ordered Cd0.25Zn0.75O in Pmn21, silver-for-cadmium substitution (AgCd), 1-in-4 replacement / PBEsol / substitution energy E_sub: 2.9 eV
BeZn7Te8 in Amm2, cadmium-for-zinc substitution (CdZn) (site 2 of 4), 1-in-14 replacement / PBEsol / substitution energy E_sub: 0.1 eV